{"formula": "reaction Ni(PF3)* → Ni* + PF3* on Ni-terminated δ-Ni2Si(100) (axes b < a < c) precovered with 1.9 PF3 per nm²", "case": "1.05 nm² cell", "xc": "rev-vdW-DF2", "Ni-P bond length in the transition state (breaking bond) [Å]": 2.16, "modulus of the imaginary harmonic frequency of the transition structure on a rigid slab [cm⁻¹]": 88, "q_Bader(ads) at the TS [e]": -0.12, "ZPE correction to the forward barrier [eV]": -0.02}